Simulation summary

TASK on r2SCAN+rVV10 geometries run on P4mm BaTiO3(001) ferroelectric capacitor with SrO-terminated SrRuO3(001) top and bottom electrodes in short circuit, 9 cation planes thick, ending in TiO2, cubic perovskite SrRuO3 strained to fit the film, abrupt single-domain model, polarity named as it started (remark: not checked against measurements; the film is so thin that its interfaces distort its middle; the film lost most of its polarization as it relaxed) finished: out-of-plane internal field E_int in the film (positive if parallel to the polarization) = -0.6 MV/cm
PBE0-D3(BJ) run on gaseous Te(nPr)Cl finished: electric dipole moment = 2.57 D, HOMO level = -6.14 eV, calculated HOMO–LUMO gap = 3.98 eV, zero-point vibrational energy = 249.2 kJ/mol, entropy at 298 K and standard pressure = 373 J/(mol K), harmonic wavenumber of the strongest infrared band = 3130 cm⁻¹
transition-state theory on optB88-vdW//r2SCAN+rVV10 run on NH2/NH-terminated amorphous Si3N4 (4.3 NH2/nm², 4.3 NH/nm²), reaction N-H* + HfCl4 → N-HfCl3* + HCl at a full inhibitor layer of benzenethiol (bound by PhSH + NH2* → C6H5S* + NH3; 3.4 per nm²), in-plane cell area 1.16 nm², pressure of the gas 10 Pa (remark: not checked against measurements; its edge-sharing tetrahedra may be unusually reactive; one patch of a glass that a learned potential made; the slab has a lower form; with estimated vibrations) finished: lg(r_net / s⁻¹) per site, competing pathways excluded, T = 150 °C = -15.6, lg(r_net / s⁻¹) per site, competing pathways excluded, T = 250 °C = -12.9, lg(r_net / s⁻¹) per site, competing pathways excluded, T = 350 °C = -11.1
GGA-PBEsol run on rocksalt MgO, (001) film at 0% biaxial strain, space group Fm-3m, pseudocubic axes a ≤ b, single domain at 0 K and fixed strain (remark: not checked against measurements; r2SCAN+rVV10 misses the rise in permittivity seen in real (Be,Mg)O films) finished: ΔD/(ε0 ΔE) normal to the film between E = ±1 MV/cm = 10.1, out-of-plane ΔP at 1 MV/cm = 0.81 μC cm⁻², energy-storage density W at 1 MV/cm normal to the film = 0.40 J/cm³
rev-vdW-DF2 run on reaction Co(tmeda)Cl* → Co(tmeda)* + Cl* on Si-terminated CoSi2(111), tmeda: tetramethylethylenediamine (remark: this method missed its lab check; no saddle was found on the path) finished: energy of the highest point on the proposed path relative to the adsorbed reactant = 0.10 eV
a collision-limit estimate on ωB97M(2)//PBE0-D3(BJ) run on gas-phase reaction Ti(MeCp)F3 → Ti(MeCp)F2 + F (remark: not checked against measurements) finished: log10(k∞,max/s⁻¹) at 200 °C = -39.8, log10(k∞,max/s⁻¹) at 300 °C = -29.8, log10(k∞,max/s⁻¹) at 400 °C = -22.8
ωB97M-V//ωB97X-D3(BJ) run on loss of Cl⁻ from gaseous TaH2Cl2⁻ to give TaH2Cl (remark: not checked against measurements) finished: fragmentation energy at 0 K = 2.88 eV
B3LYP-D4/C-PCM with no outer waters run on aqueous HPO4²⁻, singlet, protonated at phosphoryl O; ligand, in any protonation state: phosphate finished: O-H bond distance (most positive H) = 0.970 Å, ZPE = 65.9 kJ/mol